Computed values

formula	symmetry	case	theory	surface energy [J/m²]
dicopper trioxide (Cu2O3)	Fdd2, no. 43	(010) surface, thickness t = 11.9 Å	SevenNet-l3i5 (machine-learned potential)	1.00